Computed values

At the HSE06-D3(BJ)//r2SCAN+rVV10 with a ωB97M-V cluster correction level, the etch step (*O)3SiF + H(g) → (*O)2SiHF + *O• (H• breaking the Si-O back bond, from the Si side) on amorphous SiO2 with 4.1 F per nm² (at a site where one Si atom starts bonded to F at 1.56, O at 1.61, O at 1.62, O at 1.63 Å, 1.45 nm² cell) (remark: r2SCAN+rVV10 missed its lab check on barriers; one patch of a glass that a learned potential made; one site of one small amorphous model; semilocal DFT tends to lower or remove radicals' barriers; the surface is metastable, as it has a lower form) shows a forward activation barrier starting from the adsorbed reactant of 2.72 eV, an energy of the transition state relative to the isolated reactants of 2.74 eV, an activation energy of the reverse reaction of 1.70 eV and a max_(i<j) (Ej − Ei) along the reaction path of 2.74 eV.